Calculated properties

1. RhPdAs (F-43m), on the lattice of RhNiAs: HSEsol+SOC theoretical band gap 0.00 eV
2. TlRb5C2O6F2 (Pm): PBEsol highest zone-centre vibration of the computed cell 1421 cm⁻¹
3. NaKTeBr6 (P312), +0.5% uniaxial deformation along [11-20]: r²SCAN energy relative to the unstrained cell 0.028 meV/atom, uniaxial stress, positive in tension 0.049 GPa
4. calcium magnesium carbide (Ca3MgC8) (Immm): AM05 (remark: doubtful) hole mass (harmonic mean over directions) 1.382 m_e